DFT results

amorphous HfO2 with 6.7 OH per nm², tetrakis(dimethylamido)hafnium adsorbed on a full inhibitor layer of CF3C2H4SH (bound by CF3C2H4SH + OH* → C3H4SF3* + H2O; 3.3 per nm²), less one molecule per cell,, 1.19 nm² cell by optB88-vdW//r2SCAN+rVV10 (remark: not checked against measurements; one patch of a glass that a learned potential made) -> molecular adsorption energy (negative if bound) -1.04 eV
bare TiN(100) surface, tricarbonyl(trimethylenemethane)ruthenium adsorbed on a full inhibitor layer of methanesulfonic acid (bound by MeSO3H → CH3SO3* + ½ H2; 5.6 per nm²), less one molecule per cell,, 1.78 nm² supercell by optB88-vdW//r2SCAN+rVV10 (remark: not checked against measurements; its electronic state is in doubt) -> molecular adsorption energy (negative if bound) -0.97 eV